Simulation summary

tetragonal ordered Hf0.5Zr0.5GeO4 [I-4, #82], substitutional Sb impurity at the Ge site (Sb_Ge) (site 1 of 2), 1 in 4; PET-OMat-S (machine-learned potential); substitution energy 2.42 eV
tetragonal Nb2WCrN2 (niobium tungsten chromium nitride) [P4mm, #99]; PET-OMat-S (machine-learned potential) (remark: without LO-TO splitting); highest zone-center phonon frequency 548 cm-1
(11-20) 2H-aluminum monophosphide surface, 3.9 Å film; LDA (remark: doubtful: it includes the strain energy of another functional's geometry); surface energy 0.87 J/m2
orthorhombic Th-Rh-Al-Ga compound Th3Rh3Al2Ga [Amm2, #38]; PET-MAD-S 1.6 (machine-learned potential); volume 20.5 Å³/atom
tetragonal ordered RbTa0.5Nb0.5O3 [I4mm, #107]; GGA-PBE; energy of mixing from RbNbO3 and RbTaO3 in the P4mm structure 0.240 meV/atom
IrPtSi2 [P21/m]; PET-MAD-S 1.6 (machine-learned potential); formation energy -0.77 eV/atom
monoclinic Cd6SSe5 [Cm, #8], neutral Cd vacancy (V_Cd) (site 4 of 6), 24-atom cell; GGA-PBEsol (remark: doubtful: it relaxed to a cell whose proportions differ from the given one's by over 8%); net spin moment of the cell 0.540 μB; largest spin moment on one atom 0.087 μB
(11-20) trigonal ordered Cd0.5Zn0.5S surface [P3m1, #156], 7.9 Å film; GGA-PBEsol; electron affinity 3.98 eV